Simulation summary

Compound & Space group & Theory & Result \\
\hline
intermetallic Ba₆Rh₂PdAu & R3 & DFT-r2SCAN & Drude plasma energy ħΩ_p 2.25 eV; root mean square (RMS) electron velocity on the Fermi surface 3.39 ×10⁵ m/s; λ × ρ0 34.8 ×10⁻¹⁶ Ω m²; lowest free-carrier plasma energy 1.98 eV; maximum Drude plasma frequency 2.71 eV; ρλ product along the best axis 25.3 ×10⁻¹⁶ Ω m² \\
intermetallic Ba₃Pd₄Ag₂ & C2/m & DFT-r2SCAN & Drude plasma energy ħΩ_p 3.46 eV; root mean square (RMS) electron velocity on the Fermi surface 5.74 ×10⁵ m/s; λ × ρ0 24.6 ×10⁻¹⁶ Ω m²; lowest free-carrier plasma energy 2.42 eV; maximum Drude plasma frequency 4.20 eV; ρλ product along the best axis 17.3 ×10⁻¹⁶ Ω m² \\
nickel gallium germanide Ni₁₅GaGe₄ & P4/mmm & DFT-r2SCAN & Drude plasma energy ħΩ_p 1.82 eV; root mean square (RMS) electron velocity on the Fermi surface 1.62 ×10⁵ m/s; λ × ρ0 30.1 ×10⁻¹⁶ Ω m²; lowest free-carrier plasma energy 1.56 eV; maximum Drude plasma frequency 1.93 eV; ρλ product along the best axis 25.5 ×10⁻¹⁶ Ω m² \\
barium palladium copper antimonide Ba₂PdCu₃Sb₄ & P4̄m2 & DFT-r2SCAN & Drude plasma energy ħΩ_p 4.18 eV; root mean square (RMS) electron velocity on the Fermi surface 6.39 ×10⁵ m/s; λ × ρ0 19.6 ×10⁻¹⁶ Ω m²; lowest free-carrier plasma energy 2.54 eV; maximum Drude plasma frequency 4.79 eV; ρλ product along the best axis 15.3 ×10⁻¹⁶ Ω m² \\
Ni20AlB14 & Fm-3m & DFT-r2SCAN & Drude plasma energy ħΩ_p 2.27 eV; root mean square (RMS) electron velocity on the Fermi surface 1.56 ×10⁵ m/s; λ × ρ0 16.7 ×10⁻¹⁶ Ω m² \\
intermetallic Au₄Zn & I4/m & DFT-r2SCAN & Drude plasma energy ħΩ_p 8.68 eV; root mean square (RMS) electron velocity on the Fermi surface 13.3 ×10⁵ m/s; λ × ρ0 8.79 ×10⁻¹⁶ Ω m²; lowest free-carrier plasma energy 8.48 eV; maximum Drude plasma frequency 8.77 eV; ρλ product along the best axis 8.57 ×10⁻¹⁶ Ω m² \\
Ba6Sr2RhPt & Fm-3m & DFT-r2SCAN & Drude plasma energy ħΩ_p 2.45 eV; root mean square (RMS) electron velocity on the Fermi surface 3.42 ×10⁵ m/s; λ × ρ0 29.5 ×10⁻¹⁶ Ω m² \\
calcium lanthanum iridium oxide Ca₂LaIrO₆ & P2₁/c & DFT-r2SCAN & Drude plasma energy ħΩ_p 0.21 eV; root mean square (RMS) electron velocity on the Fermi surface 0.86 ×10⁵ m/s; lowest free-carrier plasma energy 0.14 eV; maximum Drude plasma frequency 0.25 eV; ρλ product along the best axis 827 ×10⁻¹⁶ Ω m²; spin polarization of the current -100 % \\
Y2Pd2Ag & P4/mbm & DFT-r2SCAN & Drude plasma energy ħΩ_p 3.81 eV; root mean square (RMS) electron velocity on the Fermi surface 4.51 ×10⁵ m/s; λ × ρ0 17.5 ×10⁻¹⁶ Ω m²; lowest free-carrier plasma energy 3.79 eV; maximum Drude plasma frequency 3.84 eV; ρλ product along the best axis 16.1 ×10⁻¹⁶ Ω m² \\
Zr3Ga5 & Cmcm & DFT-r2SCAN & Drude plasma energy ħΩ_p 3.13 eV; root mean square (RMS) electron velocity on the Fermi surface 4.34 ×10⁵ m/s; λ × ρ0 23.4 ×10⁻¹⁶ Ω m²; lowest free-carrier plasma energy 2.78 eV; maximum Drude plasma frequency 3.55 eV; ρλ product along the best axis 20.1 ×10⁻¹⁶ Ω m² \\
TiV5Ru6 & Immm & DFT-r2SCAN & Drude plasma energy ħΩ_p 4.47 eV; root mean square (RMS) electron velocity on the Fermi surface 3.46 ×10⁵ m/s; λ × ρ0 9.82 ×10⁻¹⁶ Ω m²; lowest free-carrier plasma energy 4.13 eV; maximum Drude plasma frequency 4.66 eV; ρλ product along the best axis 8.70 ×10⁻¹⁶ Ω m² \\
Y3MgNi8 & R3m & DFT-r2SCAN & Drude plasma energy ħΩ_p 2.79 eV; root mean square (RMS) electron velocity on the Fermi surface 2.76 ×10⁵ m/s; λ × ρ0 18.3 ×10⁻¹⁶ Ω m²; lowest free-carrier plasma energy 2.72 eV; maximum Drude plasma frequency 2.82 eV; ρλ product along the best axis 18.2 ×10⁻¹⁶ Ω m² \\
Ti3NbIn2C2 & P3m1 & DFT-r2SCAN & Drude plasma energy ħΩ_p 2.77 eV; root mean square (RMS) electron velocity on the Fermi surface 4.14 ×10⁵ m/s; λ × ρ0 29.5 ×10⁻¹⁶ Ω m²; lowest free-carrier plasma energy 1.67 eV; maximum Drude plasma frequency 3.18 eV; ρλ product along the best axis 21.8 ×10⁻¹⁶ Ω m² \\
intermetallic Rh₄Cu₃ & I4/mmm & DFT-r2SCAN & Drude plasma energy ħΩ_p 4.99 eV; root mean square (RMS) electron velocity on the Fermi surface 3.41 ×10⁵ m/s; λ × ρ0 7.79 ×10⁻¹⁶ Ω m²; lowest free-carrier plasma energy 4.45 eV; maximum Drude plasma frequency 5.23 eV; ρλ product along the best axis 6.90 ×10⁻¹⁶ Ω m² \\
NbW2Mo3 & Cmmm & DFT-r2SCAN & Drude plasma energy ħΩ_p 6.83 eV; root mean square (RMS) electron velocity on the Fermi surface 8.08 ×10⁵ m/s; λ × ρ0 9.24 ×10⁻¹⁶ Ω m²; lowest free-carrier plasma energy 6.59 eV; maximum Drude plasma frequency 7.03 eV; ρλ product along the best axis 8.59 ×10⁻¹⁶ Ω m² \\
La5YCu6 & Immm & DFT-r2SCAN & Drude plasma energy ħΩ_p 4.14 eV; root mean square (RMS) electron velocity on the Fermi surface 4.87 ×10⁵ m/s; λ × ρ0 14.7 ×10⁻¹⁶ Ω m²; lowest free-carrier plasma energy 4.01 eV; maximum Drude plasma frequency 4.29 eV; ρλ product along the best axis 13.6 ×10⁻¹⁶ Ω m² \\